Simulation summary

At the r2SCAN level, Fe_Mn in Mn (Fm3̄m) (sublattice concentration 1/27) shows a near-Fermi-level density of states (DOS, window half-width ≈ 0.4 eV) of 1.347 states/eV per atom.